| Compound | Symmetry | System | Theory | Remark | Result |
|---|---|---|---|---|---|
| surface reaction Si(CH3)(CHCH2)* → SiCHCH2* + CH3* on η2 CuAl(001) (Al/Cu termination, b < c < a setting) | - | - | RPBE//rev-vdW-DF2 | not checked against measurements | ΔE of reaction with adsorbates at infinite separation 0.29 eV |
| Ni3Si (trinickel silicide) | Pm-3m, No. 221 | migration of the Be interstitial | PBEsol on r²SCAN geometries | not checked against measurements | migration barrier within the (001) plane 0.76 eV; 3D migration barrier 0.76 eV; dissolution energy of Be at the rate-limiting saddle point (reference: bulk beryllium) 3.07 eV |
| β-gallium oxide | C2/m, No. 12 | Zr–vacancy defect pair (ZrGa–VGa), on the Ga site with 4 O neighbours at a mean 1.84 Å and the Ga site with 4 O neighbours at a mean 1.84 Å, net spin 1 μB at charge +1 and 2 μB at charge 0, in a metastable form at charge +1 | HISS + one-dimensional multiphonon theory with HSE06 coupling | it has rearranged away from the named sites; one charge is never the lowest (negative U); may be a broken-symmetry spin state; the host also self-traps holes; its two charges lie on unlike sites; from an extrapolated curve; such values missed their lab check badly, and real capture can be far faster | direct multiphonon-emission cross section for valence-band hole capture at 300 K, q = 0 3.3e-15 cm² |
| MgZn3Se4 | P-43m | Ga on Mg's site, an ordered alloy | r2SCAN meta-GGA | - | unpaired-spin count for q = +1 0.0; unpaired-spin count for q = 0 1 |
| SiHBr2* → SiBr2* + H* on W(110) | - | - | harmonic transition-state theory on RPBE//rev-vdW-DF2 | a reactant or product has no intact minimum; further bonds break past the saddle | log10 of the forward rate constant in s⁻¹ at 200 °C 12.6; log10 of the forward rate constant in s⁻¹ at 300 °C 12.8; log10 of the forward rate constant in s⁻¹ at 400 °C 12.9 |
| AlAs (aluminum arsenide) | F-43m, No. 216 | in biaxial tension in (100), equal strains in the plane, free along its normal | r2SCAN meta-GGA | - | d(Al–As) of the most stretched bond at biaxial strain ε = 10% 2.545 angstrom; d(Al–As) of the most stretched bond at biaxial strain ε = 12% 2.564 angstrom; d(Al–As) of the most stretched bond at biaxial strain ε = 14% 2.583 angstrom; d(Al–As) of the most stretched bond at biaxial strain ε = 16% 2.605 angstrom; d(Al–As) of the most stretched bond at biaxial strain ε = 18% 2.626 angstrom; d(Al–As) of the most stretched bond at biaxial strain ε = 20% 2.643 angstrom |
| hydroxylated (-111) surface of monoclinic HfO2 with 2.3 terminal OH/nm² and 2.3 bridging OH/nm² | - | band of the Mo-O stretch of O bonded to three Hf and Mo (mixed with the Mo-O stretch of OH bonded to Hf and Mo; Hf-O stretch of O bonded to three Hf and Mo; one mode per cell) at the reacting site after the step O-MoF5* + H2O → O-MoF4(OH)* + HF (earlier: MoF6 binds at O-H and loses F as HF), 1.3 nm² cell | r²SCAN+rVV10 | not checked against measurements; other bonds also changed, which the equation doesn't show; the product may have lower forms | infrared intensity per cell for polarization perpendicular to the surface 65 km/mol |
| CH3CH2I* → CH3CHI* + H* on Rh(111) already carrying 3.0 × 10¹⁴ CH2CHCH2/cm² | - | 1.01 nm² cell | harmonic transition-state theory on RPBE//rev-vdW-DF2 | the barrier may be too high, as the path starts above the reactants' lowest state; any barrier to entering the layer is left out | base-10 logarithm of the reaction probability per incident gas molecule at 300 °C, if not blocked by the layer -18.6 |
| F-covered monoclinic HfO2(-111), 18.3 F atoms/nm² | - | reaction Hf(OCH3)3* + F* + Si(CH3)3(OCH3)(g) → Hf(OCH3)4* + SiF(CH3)3(g) at a top Hf atom (originally bonded to 6 F; already out on the surface, 6.3 Å from its lattice site), in a rebuilt form of the surface, 1.31 nm² cell | RPBE//r²SCAN+rVV10 | not checked against measurements; includes a rearrangement of the surface; the surface has many rebuilt forms, and lower ones may exist; the surface is metastable, as it has a lower form | reaction energy of ligand uptake 0.14 eV |
| bare (100) face of TiN | - | N atom (in C4H13N2Si; bonded to 2 C and Si, and to Ti of the surface) of the adsorbed product of the step SiH(NMe2)3 → SiH(NMe2)2* + NMe2*, coverage 0.86 per nm² | r²SCAN ΔSCF on r²SCAN+rVV10 geometries | not checked against measurements; the program warned about the relaxation's electronic state; the product may have lower forms; the hole is probably overscreened in this small cell | EB(N 1s) + Φ(adsorbate-free surface) − EB(N 1s, N bonded to 2 C and Si in gas-phase SiH(NMe2)3) -1.70 eV; final-state (screening) part of the N 1s shift (relative to N bonded to 2 C and Si in gaseous SiH(NMe2)3, after adding the adsorbate-free surface's work function) -2.17 eV |
| amorphous InGaZnO4 quenched at 3 K/ps | - | O atom (bonded to 3 In and 1 Ga; 3.85 Å from the defect) at an O vacancy holding one H (charge -1; as H on metal; the missing O was bonded to 1 In, 1 Ga and 1 Zn; nearest metals Zn at 1.7 Å, In at 2.0 Å, Ga at 2.6 Å, Ga at 3.4 Å and Ga at 3.6 Å) | r2SCAN meta-GGA | such values missed their lab check; a learned potential made the glass; metals trap two of the electrons, and in HSE06 such forms are almost never as stable as charge +1 | ¹⁷O quadrupole coupling C_Q (eQV_zz/h) 1.91 MHz; ηQ 0.27 |
| wurtzite ZnO with 8.33% Na and 8.33% B on the cation sublattice | - | stress-free, one quasi-random Zn40Na4B4O48 cell | DFT-LDA | the same calculation in r2SCAN+rVV10 missed its lab check | εxx^∞ (x ⊥ c) 4.49; high-frequency relative permittivity ε∞ along c 4.56 |
| ferroelectric Pca2_1 Hf0.5Zr0.5O2(001) film sandwiched between Mo(110) electrodes under short-circuit conditions | - | 8 cation planes thick, ordered alloy, bcc Mo strained to fit the film, abrupt single-domain model, polarization counted from cubic fluorite, with Sr in place of all the outermost cations and 1 O removed for each outermost cation at its top interface, polarized away from the top interface | r²SCAN+rVV10 | not checked against measurements | polarization along the film normal for the mid-film structure at zero electric field, with respect to cubic fluorite 47.1 μC cm⁻²; D-field in the middle of the film 45.2 μC cm⁻²; out-of-plane lattice strain in the center of the film relative to bulk under the same in-plane strain 0.2 %; mean cation–anion relative polar displacement along the plane normal in the bulk 0.29 angstrom |
| gaseous Cr(CO)4(CNMe)⁻ | - | doublet, anion of: tetracarbonyl(methyl isocyanide)chromium | ωB97X-D3(BJ) | - | highest spin population of a single coordinated CO from Hirshfeld analysis 0.18; Hirshfeld spin population on the methyl isocyanide ligand 0.26 |
| Ni(CO)4 on Ni/Si-terminated NiSi(111) with 3.5 preadsorbed CH3 per nm² | - | 1.16 nm² cell | optB88-vdW//rev-vdW-DF2 | the same calculation in rev-vdW-DF2 missed its lab check on clean surfaces; an adsorbed state may be short-lived; it binds differently on the clean surface | ΔE_ads relative to the clean surface (positive = weaker adsorption) 0.55 eV |
| Y at the coincidence interface of Cu(111) with Ru(0001) | - | one solute atom per 0.72 nm², matched at 13:12 surface cells, rotated by 16.1°, Ru strained by -2.7% and -2.7% | GGA-PBEsol | not checked against measurements; an idealized interface, with no sites tried inside the Ru | minimum segregation energy over all sites, relative to a substitutional site in bulk Cu (negative if bound) -0.82 eV |
| the transition state in the aqueous cleavage of the Ta-O bond of TaO(OH)2-OTaO(OH)2 (a cluster model of Ta2O5) by OH⁻ | - | 1 further explicit water, etchant at 1 mol/L, hydrolysis; at this point: Ta-O breaks | ωB97M-V/SMD//B3LYP-D4 | - | Ta–O(leaving group) Wiberg bond index 0.04; IAO charge on the central Ta atom 1.97 e; leaving O atom charge (IAO) -0.84 e |
| O vacancy close to the Si(001)/Al2O3 interface | - | 5.3 Å into the amorphous Al2O3 from interface 2, the lower (001) face of Si against Al2O3, at a site bonded to 3 Al | r2SCAN meta-GGA | one site in one model; includes a wider rearrangement of the stack; not converged with the cell's size; a lower structure may be missing; the same calculation in HSE06 missed its lab check | spacing of the (q/q−1) and (q+1/q) charge transition levels, U_eff = ε(q/q−1) − ε(q+1/q), at q = +1 -0.94 eV |
| amorphous phase of In-Ga-Zn-O with 3:2:1 cation stoichiometry | - | O atom (neighbours Ga at 2.08 Å (which has 4 O), In at 2.09 Å (5 O), In at 2.14 Å (5 O), In at 2.50 Å (6 O); 2.47 Å from the defect) at an O vacancy (charge +2; the missing O was bonded to 1 In, 1 Ga and 1 Zn; nearest metals Ga at 2.2 Å, In at 2.5 Å, Zn at 2.6 Å, In at 3.1 Å and Ga at 3.5 Å), 1 eV broadening, energy scale calibrated to ZnO's measured peak | r²SCAN with half a core hole | not checked against measurements; a learned potential made the glass | O K-edge XANES peak height (absolute cross section, peak 1 of 3) 1.40 Mb; absolute height of the 2nd of 3 peaks in the oxygen K-edge absorption spectrum 0.65 Mb; O K-edge XANES peak cross-section (peak 3 of 3) 0.96 Mb |
| bare (110) face of GaAs | - | Ti atom (bonded to 4 Cl, and to As of the surface) of intact adsorbed TiCl4, coverage 0.74 per nm² | HSE06 ΔSCF on r²SCAN+rVV10 geometries | its lab check passed, but had no case like this; its calibration, in a metal, may not carry over; less sure, as electrons probably drifted into a level that the hole pulls down; less sure for a transition metal in a compound | Ti 2p3/2 core ionization energy (relative to the vacuum level of the surface with no adsorbate, calibrated using one experimental peak) 461.17 eV |
| amorphous phase of In-Ga-Zn-O with 2:3:1 cation stoichiometry | - | O atom (neighbours Ga at 1.95 Å (which has 4 O), In at 2.09 Å (4 O), In at 2.26 Å (5 O), In at 2.43 Å (6 O); 2.96 Å from the defect) at an O vacancy holding one H (charge +1; as H on metal; the missing O was bonded to 2 In and 2 Ga; nearest metals Ga at 1.9 Å, In at 2.3 Å, Ga at 2.5 Å, In at 2.8 Å and Ga at 3.6 Å) | r2SCAN meta-GGA | such values missed their lab check; a learned potential made the glass | ¹⁷O quadrupole coupling C_Q (eQV_zz/h) 3.29 MHz; ηQ 0.65 |
| heavily arsenic-doped ZnO (P63mc, 2.78% of the zinc replaced, 1.2×10²¹ dopant atoms/cm³) | - | periodic array of neutral dopants, at the undoped r2SCAN lattice, site symmetry m, no spin-orbit coupling | HSE06 on r²SCAN geometries | this method missed its lab check; another form is close in energy, and other methods may prefer it | calculated Eg(doped) − Eg(undoped), taken between host-like band edges 0.118 eV |
| beta-silicon nitride | - | O–O defect pair (O(i)–O(i)), net spin 0 μB at charge -2 and 1 μB at charge -3, in a metastable form at charge -2 | HSE06 hybrid DFT | a lower electronic state was found; one charge is never the lowest (negative U); the pair isn't bound at some charges; other motions may carry the capture; from an extrapolated curve; such barriers missed their lab check, and real ones can be far lower | Marcus barrier for valence-band hole capture by the -3 charge state 0.00 eV |
| amorphous In-Ga-Zn oxide (In:Ga:Zn = 1:4:1) | - | In atom (bonded to 6 O; 3.38 Å from the defect) at an O vacancy (charge +2; the missing O was bonded to 3 Ga; nearest metals Ga at 1.6 Å, Ga at 2.3 Å, Ga at 3.0 Å, Ga at 3.2 Å and Ga at 3.3 Å) | r2SCAN meta-GGA | not checked against measurements; a learned potential made the glass; includes a lasting rearrangement of the glass; without the cell's charged background, about 0.2 eV higher per unit of positive charge; with the core hole its sign may differ | initial-state indium 1s core-electron binding energy minus its mean value in the film without defects -0.23 eV; initial-state In 1s core-level binding energy shift relative to the same atom in the defect-free structure 0.21 eV |
| clean Ru(0001) | - | one impact of a neutral 5 eV O atom, incident along the normal, on a line that passes 0.77 Å from Ru at the top and 1.30 Å from Ru 2.0 Å below the top, slab at 0 K, at the moment of the greatest force on the projectile | PBEsol on r²SCAN geometries | not checked against measurements; one trajectory, not a mean | system potential energy measured from that of the unperturbed target and the free projectile 1.50 eV |
| elementary step Ta(CH3)3Cl2* → Ta(CH3)2Cl2* + CH3* over the Si termination of TaSi2(10-12) in the presence of preadsorbed chlorine (7.9 atoms/nm²) | - | 1.53 nm² cell | r²SCAN+rVV10//rev-vdW-DF2 | the same calculation in rev-vdW-DF2 missed its lab check on clean surfaces' barriers; the surface itself rearranges; the layer rearranges into a lower form than its reference; counts from the reactant's rearranged layer; the top may be too high, as its layer is in a higher form than the reactant's; may include a further rebuilding of the surface; DFT didn't follow the whole path | energy barrier for the surface reaction from the adsorbed initial state 1.03 eV |
| α-alumina | R-3c, No. 167 | S-for-O substitution (SO), charge +1, spin 1/2, about C2 symmetry, nucleus: Al with 5 O at 1.77 to 2.06 Å and 1 S at 2.13 Å, 2.13 Å from the atom with the most spin, mean of 2 alike | PBEsol on HSE06 geometries | this charge is never the stable one | ²⁷Al nuclear quadrupole coupling constant (NQCC) -10.1 MHz; net spin within the atom's Voronoi cell -0.001 electrons |
| the gas-phase silylation CuI + Si2Cl6 → Cu(SiCl3) + SiCl3I | - | - | ωB97X-D3(BJ) | - | new Cu–Si bond length in the first product 2.23 angstrom; Mayer's bond order for the new copper-silicon bond in the first-listed product 1.04; Hirshfeld stockholder charge on the first product's copper atom 0.30 e; r(Si–I) for the bond formed in the second product 2.39 angstrom; Mayer bond index for the Si-I bond formed in the second product 1.24; Hirshfeld charge on Si in the second product 0.29 e |
| hydroxylated anatase TiO2(001), with 4.7 terminal OH per nm² | - | reaction O-H* + AlCl3 → O-AlCl2* + HCl (first ligand exchange), 1.28 nm² cell | ωB97M-V//r²SCAN+rVV10 | r2SCAN+rVV10 missed its lab check on barriers | activation energy with respect to the adsorbed reactant 1.00 eV; ETS relative to separated reactants -1.20 eV; reverse barrier (largest rise from a minimum to a saddle) 0.76 eV |
| the aqueous cleavage of the Zn-Se bond of Zn(OH)(H2O)2-SeH (a cluster model of ZnSe) by HBr | - | 3 further explicit waters, etchant at 1 mol/L, its parts already together, a path on which the metal first binds the new group | ωB97M-V/SMD//B3LYP-D4 | this method missed its lab check; the metal has fewer neighbors than in many solids, so may react far more easily than its film; the metal may hold too few waters; ωB97M-V's barriers on metals are below measured ones | effective activation Gibbs energy at 25 °C (maximum rise above the lowest preceding minimum, reactants included) 48.3 kJ/mol; log10 of the Eyring rate constant per bond (s⁻¹) at 25 °C and 1 M preassociated etchant 4.3 |
| hydroxylated (0001) surface of hexagonal La2O3 with 10.0 OH groups per nm² | - | Cl atom (in Cl3Zr; bonded to Zr, and to La of the surface; accepting 2 H bonds from O; one of 2 alike) of the adsorbed product of the step O-H* + ZrCl4 → O-ZrCl3* + HCl, coverage 0.83 per nm² | PBEsol ΔSCF on r²SCAN+rVV10 geometries | its lab check passed, but had no case like this; one of several forms of this termination; the surface is metastable, as it has a lower form; the product may have lower forms; a little less sure, as it converged slowly | Cl 2p3/2 core ionization energy (relative to the vacuum level of the surface with no adsorbate, calibrated using one experimental peak) 202.25 eV |
| Mo(CH2CHCH2)Cp(CO)2 adsorbed on Mo(321) precovered with 10.8 O per nm² | - | 1.67 nm² cell | rev-vdW-DF2 | this method missed its lab check on clean surfaces; an adsorbed state may be short-lived; it may split as it lands | surface binding energy of the adsorbate, Eb (negative if bound) -0.84 eV |